Simulation summary

| Formula | Symmetry | System | Functional | Remark | ¹⁷⁷Hf Fermi contact hyperfine interaction [MHz] | Axial hyperfine constant b of hafnium-177 with A∥ = a + 2b [MHz] |
|---|---|---|---|---|---|---|
| monoclinic hafnium dioxide | P2₁/c | Mo in an interstitial position, charge -1, spin 1/2, about C1 symmetry, nucleus: Hf with 7 O at 2.12 to 2.27 Å and 1 Mo at 2.53 Å, 2.53 Å from the atom with the most spin | PBEsol on HSE06 geometries | hardly checked against measurements for such a metal; the isotropic part lacks core polarization | 6.95 | -0.61 |